Simulation summary

We ran LAK on r2SCAN geometries on a Zn atom (bonded to 4 O; 3.80 Å from the defect) at interstitial H (charge -1; as a hydroxyl; nearest metals Zn at 2.2 Å, Zn at 2.4 Å, Ga at 2.4 Å, Zn at 2.7 Å and Zn at 2.8 Å) in amorphous In-Ga-Zn oxide (In:Ga:Zn = 1:3:6) (remark: such values missed their lab check; a learned potential made the glass; metals trap two of the electrons, and in HSE06 such forms are almost never as stable as charge +1; includes a lasting rearrangement of the glass) and found that its C_Q(⁶⁷Zn) is 27.6 MHz.